DFT results

Calculations on a neutral S vacancy in Ac2SH4 (R-3m) (49-atom cell, from the pure elements) with r2SCAN yield a formation energy E_f of 5.1 eV.
Calculations on neutral Co on the Al site (next to 6 Al, 3 Co and 3 Cu) in trigonal IrCoCu2Al6 (P3m1) (vs. pure elements, 40 atoms/cell) with PBEsol yield a formation energy E_f of 1.8 eV.